Calculated properties

| Crystal | System | Theory | Remark | Result |
|---|---|---|---|---|
| Zr at the Ru(0001)/TiN(111) coincidence interface with Ti-terminated TiN | 1.01 nm² of interface per solute atom, surface cell ratio 16:13, relative rotation 13.9°, residual TiN strain 0.3% / 0.3% | PBEsol | not checked against measurements; an idealized interface, with no sites tried inside the TiN | segregation energy at the most stable site, relative to a substitutional site in bulk Ru (negative = favorable segregation) -0.32 eV |
| Ag at the Ru(0001)/N-terminated WC-type TaN(0001) coincidence interface | substituting on the most compressed Ru site, one solute atom per 1.01 nm², matched at 16:13 surface cells, rotated by 13.9°, TaN strained by 2.2% and 2.2% | r²SCAN | not checked against measurements; an idealized interface, with no sites tried inside the TaN | segregation energy ΔE_seg from a bulk Ru substitutional site (negative if bound) -0.75 eV |
| Cl at the coincidence interface of Ru(0001) with two sheets of graphene | one solute atom per 0.82 nm², matched at 13:16 surface cells, rotated by 13.9°, graphene strained by -1% and -1% | rev-vdW-DF2 | not checked against measurements; an idealized interface, with no sites tried inside the graphene | segregation energy at the most stable site, relative to a substitutional site in bulk Ru (negative = favorable segregation) -2.89 eV |
| In solute at the Σ13 (314̄0)/[0001] symmetrical tilt grain boundary of hcp Ru | solute at the most compressed Ru site of the GB, 1 atom per 0.83 nm² | r²SCAN | this method missed its lab check | segregation energy ΔE_seg from a bulk Ru substitutional site (negative if bound) -0.25 eV |
| Sn at the coincidence interface of Ru(0001) with bcc Ta(110) | one solute atom per 0.76 nm², matched at 6:5 surface cells, rotated by 19.5°, Ta strained by 0.2% and -1.8% | RPBE | not checked against measurements; an idealized interface, with no sites tried inside the Ta | segregation energy at the most stable site, relative to a substitutional site in bulk Ru (negative = favorable segregation) -0.36 eV |
| Ag at the coincidence interface of Ru(0001) with O-terminated α-quartz SiO2(0001) | one solute atom per 0.82 nm², matched at 13:4 surface cells, rotated by 13.9°, SiO2 strained by -0.9% and -0.9% | PBEsol | not checked against measurements; an idealized interface, with no sites tried inside the SiO2 | segregation energy at the most stable site, relative to a substitutional site in bulk Ru (negative = favorable segregation) -1.51 eV |